DFT results

Q: What does r²SCAN, with a whole hole give for Ag₂GaBS₄ [I-4] (element: B, hole: whole)?
A: The B K-edge E_0 (first inflection, FCH) is 192.2 eV, the full-core-hole first-peak position in B 1s XAS is 192.6 eV, the absorption cross-section at the first B K-edge peak with a full core hole is 10.739 Mb and the B K-edge XANES main peak position with a full core hole is 192.6 eV.

Task: estimate the r²SCAN, with a whole hole result for KB₆ [Pm-3m] (element: B, hole: whole).
Answer: B K-edge E_0 (first inflection, FCH) 185.9 eV, full-core-hole first-peak position in B 1s XAS 186.5 eV, absorption cross-section at the first B K-edge peak with a full core hole 0.566 Mb and B K-edge XANES main peak position with a full core hole 194.4 eV